## O vacancy in the interfacial region between an amorphous Al2O3 film and the SnO(001) substrate, 3-coordinated site (all Al) in amorphous Al2O3, 3.8 Å away from interface 2
r2SCAN+rVV10 results
remark: one site in one model; one charge is only metastable; a nearby site is lower; a lower state of another sort isn't counted; not converged with the cell's size; a lower structure may be missing; the same calculation in HSE06 missed its lab check
ε(+2/+1) − E_VBM, SnO: -1.33 eV